Calculated properties

crystal  case  method  remark  ΔETS relative to the clean surface (gas-phase reference for both) [eV]
reaction Ru(tmm)(CO)3* → Ru(tmm)(CO)2* + CO* on Ru(10-15) precovered with 8.9 CO per nm²  1.69 nm² cell, tmm: trimethylenemethane  RPBE//rev-vdW-DF2  the clean surface's value is doubtful  3.74